Simulation summary

Q: What does MS2 give for CaIn2S4 (I422)?
A: The mean electron effective mass is 0.30 electron masses.

As measured, unstrained WO3 (P21/c) has an electron mass of 0.9 m_e (298 K, approximate value).
Q: What does hybrid DFT (HSE06) give for α-tungstia (P4/nmm, No. 129) (sheared by +4.5% between the [100] and [001] axes) (remark: doubtful)?
A: The mean electron effective mass is 0.28 electron masses.

Q: What does DFT-PBEsol give for PtSeO4 (Cmcm, No. 63) (at 7.5 GPa)?
A: The mean electron effective mass is 0.54 electron masses.

Task: estimate the DFT-PBEsol result for Ba2YInAg2S2Se4 (C2/m).
Answer: mean electron effective mass 0.18 electron masses

Task: estimate the DFT (LDA) result for PoBiBr (P3m1, No. 156) (+3% strain applied along the [11-20] axis).
Answer: mean electron effective mass 0.12 electron masses

Task: estimate the rMGGAC result for Rb3TaS4 (I-43m, No. 217).
Answer: mean electron effective mass 1.00 electron masses

Q: What does mBJ give for ZrP2O6F2 (P-3m1, No. 164) (remark: doubtful)?
A: The mean electron effective mass is 1.74 electron masses.

Task: estimate the DFT (r2SCAN) result for CaNbVO6 (Cm, No. 8) (remark: doubtful).
Answer: mean electron effective mass 2.53 electron masses

Q: What does DFT-PBEsol give for chalcopyrite magnesium silicon nitride (biaxial ε∥ = +1.2%, (001) plane)?
A: The mean electron effective mass is 0.42 electron masses.

Task: estimate the DFT (r2SCAN) result for chalcostibite copper antimony disulphide (Pnma, No. 62) (at 4.5 GPa).
Answer: mean electron effective mass 1.10 electron masses

Task: estimate the hybrid DFT (HSE06) result for Pb2Mg2SeTe3 (P-4m2).
Answer: mean electron effective mass 0.73 electron masses

Q: What does DFT (r2SCAN) give for calcium metaborate (Cccm, No. 66)?
A: The mean electron effective mass is 1.17 electron masses.

Q: What does r²SCAN+rVV10 give for C14H24Si2 (C2/m, No. 12) (at 1.5 GPa) (remark: doubtful)?
A: The mean electron effective mass is 1.85 electron masses.

Q: What does HISS give for C10H4I2N4S4 (P21/c, No. 14)?
A: The mean electron effective mass is 1.18 electron masses.

Q: What does rVV10 give for C22H12N2O2S (P-1, No. 2) (at 4 GPa) (remark: doubtful)?
A: The mean electron effective mass is 3.94 electron masses.

Task: estimate the optPBE-vdW result for ZrSn2S2Se4 (Cm, No. 8) (remark: doubtful: the gap is so narrow that the bands may be inverted).
Answer: mean electron effective mass 0.93 electron masses